* [B(C6H6O7)(OH)(H2O)] species in an aqueous medium, tetrahedral, singlet, ligand bound by 1 alcohol O and 1 carboxyl O, protonated at carboxyl O ×2; ligand, in any protonation state: citrate: B3LYP-D4/C-PCM with 12 explicit outer waters mean bond length from B to the ligand's alcohol O 1.463 Å, average B–O bond distance for coordinated carboxy groups 1.517 angstrom, average boron–hydroxide bond distance 1.413 angstrom, d_avg(B–OH₂) 1.516 angstrom, nHB donated to outer-shell waters 4, count of accepted hydrogen bonds from outer-sphere water 5